First-principles data

## Nb₃SBr₄Cl₃ (P3m1, no. 156)
r2SCAN+rVV10 results
electron band mass: 3.50 mₑ

## C3H4KN3O4 (C2/m)
r2SCAN+rVV10 results
electron band mass: 5.00 mₑ

## La₃NSe₃ (Pnma, no. 62)
r2SCAN+rVV10 results
electron band mass: 0.59 mₑ

## ZrTiO₄ (P2/c, no. 13)
r²SCAN results
electron band mass: 2.50 mₑ

## Zn4Si2O7(OH)2·H2O (Imm2)
r²SCAN results
electron band mass: 0.43 mₑ

## MgVF₆ (C2/m, no. 12)
r2SCAN+U results
electron band mass: 15.00 mₑ

## Rb₂Sn₂SeS₂ (C2/m, no. 12)
r2SCAN+rVV10 results
electron band mass: 1.00 mₑ

## Fe(AsF3)2(AsF6)2 (P21/c)
r2SCAN+U+rVV10 results
electron band mass: 5.10 mₑ